First-principles data

rhombohedral CoAgF3 (space group R-3c); r2SCAN+U; m_e*: 0.48 m₀
monoclinic C14H15NO2S2 (space group P21); r2SCAN+rVV10; m_e*: 19.00 m₀